1. Mo1 Pt2 (Immm): HSE06 (remark: not checked against measurements; the lattice has imaginary phonons at 295 K in one or more functionals) ballistic conductance per area (across the (001) plane) 0.571 ×10¹⁵ S/m², ballistic conductance per area (across the (100) plane) 1.20 ×10¹⁵ S/m², ballistic conductance per area (across the (010) plane) 0.760 ×10¹⁵ S/m², ballistic conductance per area (across the (110) plane) 1.07 ×10¹⁵ S/m², ballistic conductance per area (across the (101) plane) 1.16 ×10¹⁵ S/m², ballistic conductance per area (across the (011) plane) 0.722 ×10¹⁵ S/m²
2. CrB-type niobium monoboride (Cmcm), r²SCAN meta-GGA geometry, axes labelled b, a, c from longest to shortest: r2SCAN with spin–orbit coupling ballistic conductance per area (across the (001) plane) 0.562 ×10¹⁵ S/m², ballistic conductance per area (across the (100) plane) 0.441 ×10¹⁵ S/m², ballistic conductance per area (across the (010) plane) 0.552 ×10¹⁵ S/m², ballistic conductance per area (across the (110) plane) 0.457 ×10¹⁵ S/m², ballistic conductance per area (across the (101) plane) 0.492 ×10¹⁵ S/m², ballistic conductance per area (across the (011) plane) 0.562 ×10¹⁵ S/m²